Simulation summary

compound  system  functional  mean lateral stress at the highest normal stress, tension positive [GPa]  shear component of the traction on the boundary plane at the maximum normal stress [GPa]
interstitial N at the Σ5 (310)[001] symmetric tilt grain boundary in fcc Cu  40-site bicrystal (narrowest width 3.6 Å, GBs 12 Å apart) with one N per 0.20 nm² of GB, stretched normal to the GB plane at 0 K with the lateral cell vectors frozen  r2SCAN  8.6  0.0